Calculated properties

## PtFe (space group Pm-3m)
PBEsol results
remark: not the ground state; without LO-TO splitting
highest zone-center phonon frequency: 172 cm⁻¹

## Al2AsN (space group P4/mmm, No. 123), [100] axis strained by -4.5%, remaining dimensions unchanged
r²SCAN results
remark: without LO-TO splitting
highest zone-center phonon frequency: 501 cm⁻¹